compound, case, method, remark, result
formation of SiF4 and As(OH)3 from HF and SiF3(OAs(OH)2) in an aqueous medium, "1 mol dm⁻³ in pure water, undissociated forms, no explicit solvent", ωB97M-V/C-PCM//B3LYP-D4, checked against only a few measurements, Gibbs free energy of reaction at 25 °C -14.4 kJ/mol
InGaZnO4 (R3m) containing 3.1×10²¹ cm⁻³ of Sn_Ga defects (25% of Ga sites), "Ga and Zn on separate crystal planes, periodically arranged neutral dopants, cell fixed to the undoped r2SCAN one, spin-orbit interaction omitted", DFT (r2SCAN), not checked against measurements, free-electron count per dopant 1
aqueous [MnCl4(H2O)2]⁻ ion, "octahedral, S = 2", ωB97M-V/SMD//B3LYP-D4 with no outer waters, -, E_HOMO -9.303 eV; LUMO energy (may be a diffuse state) -2.040 eV; continuum-model energy of solvation -248.4 kJ/mol; dipole moment relative to the centre of mass 2.91 D
amorphous In-Ga-Zn-O (In:Ga:Zn = 1:2:1), "O atom (of a hydroxyl; neighbours Zn at 2.03 Å (which has 4 O), In at 2.14 Å (6 O), In at 2.44 Å (6 O); H at 0.973 Å; 0.97 Å from the defect) at interstitial H (charge +1; as a hydroxyl; nearest metals Zn at 2.4 Å, In at 2.6 Å, In at 2.6 Å, Ga at 2.9 Å and Ga at 3.0 Å)", LAK on r2SCAN geometries, such values missed their lab check; a learned potential made the glass, oxygen-17 quadrupolar coupling C_Q -6.49 MHz; η (EFG) 0.67
aqueous cleavage of the Si-O bond of SiF2-O in the ring SiF2O(SiH2O)3 (a cluster model of SiO2) by F⁻, "with 3 extra explicit water molecules and 1 M etchant, via an associative route", ωB97M-V/C-PCM//B3LYP-D4, "this method missed its lab check; in ωB97M-V/SMD it lies below a neighboring minimum, so is no barrier from that side", "ΔG_TS1 relative to the sum of the isolated reactants (Si–F bond making, T = 25 °C) 17.4 kJ/mol"
"Si(111), with one H on each top Si atom, then modified (added HCl: 5.2 per nm²)", "recoil ejection of Cl from the surface, kick along the outward normal to the Cl atom, which has 1 Cl-Si bond to the surface and is outermost, 1.15 nm² cell at 0 K", r2SCAN molecular dynamics, this method missed its lab check on differences between elements' cohesive energies, recoil ejection threshold 5.94 eV; recoil threshold energy normalised by the frozen-atom removal energy 1.33
a single Cu adatom on Cu(111) with Mg in a quarter of its top layer, -, DFT-PBEsol, not checked against measurements; the added element's arrangement is assumed, minimum activation energy for surface diffusion by hopping 0.660 eV; exchange-mechanism migration barrier of the adatom at the surface 0.908 eV
amorphous In-Ga-Zn oxide (In:Ga:Zn = 1:3:2), "O atom (bonded to 3 Ga and 1 Zn at 1.88 to 2.13 Å), defect-free, quenched sample 4", HSE06 on r2SCAN geometries, such values missed their lab check; a learned potential made the glass, oxygen-17 quadrupolar coupling C_Q 3.66 MHz
SiI3OCH3* → CH3O* + SiI3* on Si-terminated TaSi2(10-12), -, harmonic transition-state theory on rev-vdW-DF2, "this method missed its lab check on barriers; the path may rise further; only an estimate, as no saddle converged; further bonds break past the saddle", "log10(k_1/s⁻¹), forward step, T = 200 °C 8.4; log10(k_1/s⁻¹), forward step, T = 300 °C 9.0; log10(k_1/s⁻¹), forward step, T = 400 °C 9.4; base-10 logarithm of the per-site reverse rate constant in s⁻¹ at 300 °C and unit coverages -2.4; log₁₀ of the surface reaction probability per collision from the gas phase at 300 °C -3.4"
β-Si3N4(0001) with 6.0 NH2 and 6.0 NH per nm², "band of the bend of NH bonded to two Si (mixed with the antisymmetric Si-N stretch of NH bonded to two Si; the 2nd highest in wavenumber of 3 such; one mode per cell) at the reacting site after the step Mo(CO)6 → Mo(CO)5* + CO, 1.5 nm² cell", rev-vdW-DF2, not checked against measurements; the product may have lower forms, IR intensity per cell from the dynamic dipole normal to the surface 8.7 km/mol
bare (110) face of tungsten, "MoCl5 adsorbed on a full inhibitor layer of isopropanol (bound by iPrOH → C3H7O* + ½ H2; 4.0 per nm²), supercell area of 1.48 nm²", optB88-vdW//r2SCAN+rVV10, "not checked against measurements; the inhibitors move aside, over an unknown barrier", molecular ΔE_ads (negative for binding) -4.17 eV
"van der Waals stack of 3 H-phase MoTe2 sheets in the order AbA, CaC, AbA", "stacking notation starts at the bottom, capitals mark anions", r2SCAN+rVV10, not checked against measurements, mean electrostatic potential at the atomic positions in layer 2 referenced to that in layer 1 (bottom layer counted first) 55.0 mV; interlayer electron transfer from layer 1 up to layer 2 -1.65 ×10¹² cm⁻²; mean electrostatic potential at the atomic positions in layer 3 referenced to that in layer 2 (bottom layer counted first) -55.0 mV; interlayer electron transfer from layer 2 up to layer 3 1.65 ×10¹² cm⁻²
clean NiSi(010) slab (Miller indices referred to the Pnma cell with b shortest), "C atom (in CH3S; bonded to 3 H and S) of reacted MeSH (split into CH3S (on Si) and H (on Si)), adsorbed at a surface density of 0.89 × 10¹⁴ per cm²", r2SCAN on r2SCAN+rVV10 geometries, "the thin slab distorts; the surface is metastable, as it has a lower form; other products may be lower", "initial-state Bader charge of C (no core hole) -0.13 e; Bader charge on C in the core-hole state, including the charge of the hole -1.11 e; Bader electrons gained by the adsorbate upon core-hole creation (overestimates the charge transfer) 0.58"
tetragonal (P42/nmc) HfO2 with Mn on 6.25% of the cation sites and compensating vacancies on 3.12% of the O sites, "stress-free, one quasi-random Hf30Mn2O62 cell", hybrid DFT (HSE06), "not checked against measurements; the tetragonal cell is distorted, and is tetragonal only on average", ε_∞ (mean) 4.37
"Al(NMe2)3 adsorbed on hydroxylated α-Al2O3(0001), with 15.3 bridging OH per nm²", "coverage 0.73 per nm², intact", r2SCAN+rVV10, "not checked against measurements; counts from the monomer, though the vapour can be largely dimers", "adsorption energy, negative when adsorption is favourable -1.91 eV"
BF* → B* + F* on Rh(111), -, optB88-vdW//rev-vdW-DF2, the same calculation in rev-vdW-DF2 missed its lab check, forward activation barrier from the adsorbed reactant 2.58 eV